DFT results

When interstitial H near the interface of SiO₂ on Si(001) subjected to 1.5% biaxial compressive strain (1.4 Å into the amorphous SiO2 from interface 1, bonded to 1 Si at charge +1, bonded to 1 O at charge -1) is calculated with TASK (remark: one site in one model; one charge is only metastable; its rebonding leaves an atom further out short of a bond; the H stays a proton, with its electrons on the stack's own atoms; the same calculation in HSE06 missed its lab check), the ε(+1/0) − E_VBM, Si is 1.35 eV, the ε(+1/-1) − E_VBM, Si is 1.08 eV and the ε(0/-1) − E_VBM, Si is 0.81 eV. We ran harmonic transition-state theory on rev-vdW-DF2 on Nb(CH₃)₃Cl₂* → Nb(CH₂)(CH₃)₂Cl₂* + H* on Cl-precovered, Si-terminated NbSi₂(10-12) (7.8 Cl/nm²) (1.53 nm² cell) (remark: this method missed its lab check on clean surfaces' barriers; the layer has a lower arrangement that the search missed; the surface itself rearranges; the layer rearranges into a higher form than its reference, and a lower one may exist; may be too fast, as any rise to the separated fragments isn't counted) and found that its log10 of the reactive sticking probability at 300 °C, assuming no blocking by the layer is -19.7.